| Formula | Case | Theory | R_La–N [Å] | r(La-O) (center to ligand) [Å] | Smallest ∠(N–La–O) [°] | ∠(N–La–O)_max [°] | O–La–O interatomic angle [°] |
|---|---|---|---|---|---|---|---|
| gaseous La(NH2)(OiPr)2⁺ | doublet, cation of: amidodiisopropoxolanthanum | ωB97X-D3(BJ) | 2.647 | 2.102 | 88 | 90 | 108 |